DFT results

BeHg4Se5 (I-4) by PET-OMAD-S (machine-learned potential) -> C44 26.69 GPa, isotropic Poisson ratio (VRH) 0.349, longitudinal wave velocity of the polycrystalline aggregate 3.177 km s⁻¹, transverse elastic wave velocity in the polycrystal 1.530 km s⁻¹, θD from the mean sound velocity 173.4 K
SrCu2GeSi (No. 107) by rev-vdW-DF2 (remark: doubtful: it includes the strain energy of another functional's geometry) -> E_form -0.39 eV per atom